Computed values

formula	symmetry	system	experimental value	theory	result
orthorhombic carbon disulphide	Cmce, orthorhombic	at 1.5 GPa	CS2 (Cmce) at ambient pressure: density 1.554 g/cm³	r2SCAN+D3(BJ)	density 1.885 g/cm³; mean distance to the nearest neighbour 1.551 Å; shortest distance from C to another atom 1.551 Å
WNbTe4	Cmm2	-	-	r2SCAN+rVV10	density 8.127 g/cm³; mean distance to the nearest neighbour 2.738 Å; lattice constant a 3.642 Å; lattice constant b 14.15 Å; lattice constant c 6.241 Å; mean distance from the Nb site to its 6 nearest neighbours 2.789 Å
trigonal SnGe$_4$C$_7$	P3m1, trigonal	-	-	r²SCAN	density 5.856 g/cm³; mean distance to the nearest neighbour 1.824 Å; lattice constant a 2.782 Å; lattice constant c 20.87 Å; mean distance from the C site to its 4 nearest neighbours 1.757 Å
tetragonal CuH$_4$WNTe$_4$	I$\bar{4}$, tetragonal	-	-	HSE06+D3	density 5.659 g/cm³; mean distance to the nearest neighbour 1.852 Å; lattice constant a 8.880 Å; lattice constant c 5.775 Å; mean distance from the Cu site to its 6 nearest neighbours 2.690 Å
rhombohedral Zn$_4$Pb$_3$Se$_3$Te$_4$	R3m, rhombohedral	-	-	r²SCAN	density 6.069 g/cm³; mean distance to the nearest neighbour 2.693 Å; lattice constant a 4.202 Å; lattice constant c 87.53 Å; mean distance from the Pb site to its 4 nearest neighbours 3.112 Å
orthorhombic cadmium selenate	Pmn2$_1$, orthorhombic	-	-	PBEsol	density 5.194 g/cm³; mean distance to the nearest neighbour 1.762 Å; lattice constant a 6.571 Å; lattice constant b 4.969 Å; lattice constant c 5.001 Å; mean distance from the Se site to its 4 nearest neighbours 1.670 Å
Zn5HgS6	P1	-	-	r²SCAN	density 5.344 g/cm³; mean distance to the nearest neighbour 2.360 Å; lattice constant a 3.841 Å; lattice constant b 6.578 Å; lattice constant c 9.601 Å; mean distance from the S site to its first shell of neighbours 2.411 Å
Ca2N2Br	C2/c	-	-	r²SCAN	density 3.447 g/cm³; mean distance to the nearest neighbour 2.029 Å; lattice constant a 14.39 Å; lattice constant b 3.963 Å; lattice constant c 6.507 Å; β of the conventional cell 102.5 °
monoclinic Ge$_2$H$_{12}$B$_2$N$_2$	P2$_1$/c, monoclinic	-	-	r2SCAN+rVV10	density 2.030 g/cm³; mean distance to the nearest neighbour 1.256 Å; lattice constant a 4.466 Å; mean distance from the Ge site to its 2 nearest neighbours 1.532 Å
Sc4WMn5	P4/mmm	spins alternating (100) planes	-	PBEsol	density 7.067 g/cm³; mean distance to the nearest neighbour 2.675 Å
NaBiTi2O6	P4mm	-	Na0.5Bi0.5TiO3 (alloy, rhombohedral perovskite, R3c): density 6.01 g/cm³ (ceramic, X-ray density, powder XRD Rietveld)	HSE06	density 5.467 g/cm³; mean distance to the nearest neighbour 1.933 Å; lattice constant a 5.318 Å; shortest distance from Bi to another atom 2.243 Å
orthorhombic Mn$_2$Pd$_4$SiGe	Amm2, orthorhombic	spins alternating (010) planes	-	PBEsol	density 9.147 g/cm³; mean distance to the nearest neighbour 2.499 Å
Ba3SrNi2Sb2O12	P-4m2	-	-	r²SCAN	density 6.894 g/cm³; mean distance to the nearest neighbour 2.145 Å; lattice constant a 5.640 Å; lattice constant c 7.970 Å; mean distance from the Sb site to its 6 nearest neighbours 2.007 Å
monoclinic ordered Cd$_{0.25}$Hg$_{0.75}$S	Pc, monoclinic	-	-	HSE06	density 6.737 g/cm³; mean distance to the nearest neighbour 2.560 Å; lattice constant a 7.251 Å; lattice constant b 8.375 Å; lattice constant c 7.256 Å; β of the conventional cell 109.5 °
rhombohedral V$_3$IrGaTe$_8$	R3m, rhombohedral	-	-	PBEsol	density 7.734 g/cm³; mean distance to the nearest neighbour 2.583 Å; lattice constant a 7.584 Å; lattice constant c 18.57 Å; mean distance from the Ir site to its 6 nearest neighbours 2.718 Å
monoclinic Mg$_3$CdBeSeTe$_4$	Cm, monoclinic	-	-	PBEsol	density 4.411 g/cm³; mean distance to the nearest neighbour 2.594 Å; lattice constant a 23.09 Å; lattice constant b 4.319 Å; lattice constant c 6.136 Å; β of the conventional cell 105.3 °
AuGaTeSe	P4mm	-	-	PBEsol	density 9.035 g/cm³; mean distance to the nearest neighbour 2.684 Å; lattice constant a 3.957 Å; lattice constant c 11.11 Å; mean distance from the Ga site to its 6 nearest neighbours 2.781 Å
rhombohedral TiTa$_2$GeC$_4$	R3m, rhombohedral	-	-	r²SCAN	density 10.17 g/cm³; mean distance to the nearest neighbour 2.175 Å; lattice constant a 3.120 Å; lattice constant c 30.82 Å; mean distance from the Ge site to its 6 nearest neighbours 2.214 Å
rhombohedral SrLu$_2$HfO$_6$	R$\bar{3}$, rhombohedral	-	-	HSE06	density 7.906 g/cm³; mean distance to the nearest neighbour 2.150 Å; lattice constant a 5.869 Å; lattice constant c 15.04 Å; mean distance from the Lu site to its 6 nearest neighbours 2.269 Å
monoclinic ordered GaSe$_{0.75}$S$_{0.25}$	Cm, monoclinic	Cm order with 50% unlike pairs	-	HSE06+D3	density 4.690 g/cm³; mean distance to the nearest neighbour 2.395 Å; lattice constant a 12.87 Å; lattice constant b 7.433 Å; lattice constant c 8.388 Å; β of the conventional cell 104.8 °
CaCu2O2	I41/amd	-	-	r²SCAN	density 5.045 g/cm³; mean distance to the nearest neighbour 1.933 Å; lattice constant a 5.241 Å; lattice constant c 9.547 Å; mean distance from the Ca site to its 6 nearest neighbours 2.508 Å
tetragonal Ta$_8$Ru$_3$Cu	P4/mmm, tetragonal	-	-	r²SCAN	density 15.34 g/cm³; mean distance to the nearest neighbour 2.741 Å; lattice constant a 3.189 Å; lattice constant c 19.30 Å; mean distance from the Cu site to its 8 nearest neighbours 2.695 Å
orthorhombic Pb$_2$HgSSe$_2$	Cmc2$_1$, orthorhombic	-	-	HSE06	density 7.663 g/cm³; mean distance to the nearest neighbour 2.675 Å; lattice constant a 17.19 Å; lattice constant b 6.361 Å; lattice constant c 6.381 Å; mean distance from the Pb site to its 4 nearest neighbours 2.978 Å
tetragonal V$_8$Ru$_3$Pd	P4/mmm, tetragonal	-	-	PBEsol	density 8.608 g/cm³; mean distance to the nearest neighbour 2.549 Å; lattice constant a 2.956 Å; lattice constant c 18.03 Å; mean distance from the V site to its 14 nearest neighbours 2.742 Å
HgMoO4	I41/a	-	-	rVV10	density 7.401 g/cm³; mean distance to the nearest neighbour 1.914 Å; lattice constant a 5.312 Å; lattice constant c 11.46 Å; mean distance from the Hg site to its 4 nearest neighbours 2.469 Å
cubic IrRuZnGa	F$\bar{4}$3m, cubic	-1% biaxial strain in the (110) plane	-	r²SCAN	density 13.26 g/cm³; mean distance to the nearest neighbour 2.575 Å; shortest distance from Ga to its first shell of neighbours 2.574 Å; longest distance from Ga to its first shell of neighbours 2.611 Å; strain normal to the (110) plane 0.843 %
tetragonal Ca$_5$Pb$_4$Al	P4/mmm, tetragonal	at 1 GPa	-	r²SCAN	density 6.220 g/cm³; mean distance to the nearest neighbour 3.308 Å; shortest distance from Al to its first shell of neighbours 3.175 Å; longest distance from Al to its first shell of neighbours 3.175 Å; change in volume -2.474 %
tetragonal CsLiZnTe$_2$	I$\bar{4}$m2, tetragonal	-	-	PBEsol	density 5.066 g/cm³; mean distance to the nearest neighbour 2.947 Å; lattice constant a 4.429 Å; lattice constant c 15.39 Å; mean distance from the Cs site to its 8 nearest neighbours 3.870 Å
VSn2S6	R-3	-	-	r2SCAN+rVV10	density 4.136 g/cm³; mean distance to the nearest neighbour 2.425 Å; lattice constant a 6.232 Å; lattice constant c 17.22 Å; mean distance from the V site to its 6 nearest neighbours 2.384 Å
cubic Ca$_3$HgO	Pm$\bar{3}$m, cubic	-	-	r²SCAN	density 5.001 g/cm³; mean distance to the nearest neighbour 2.609 Å; lattice constant a 4.818 Å; mean distance from the Hg site to its 12 nearest neighbours 3.407 Å
tetragonal LaYAl$_2$O$_6$	P4/mmm, tetragonal	-	-	r²SCAN	density 6.027 g/cm³; mean distance to the nearest neighbour 2.010 Å; lattice constant a 3.734 Å; lattice constant c 7.466 Å; mean distance from the Al site to its 6 nearest neighbours 1.867 Å
cubic TiNb$_{15}$	Pm$\bar{3}$m, cubic	+1.6% biaxial strain in the (110) plane	-	r²SCAN	density 8.286 g/cm³; mean distance to the nearest neighbour 2.816 Å; shortest distance from Ti to its first shell of neighbours 2.851 Å; longest distance from Ti to its first shell of neighbours 2.900 Å; strain normal to the (110) plane -2.587 %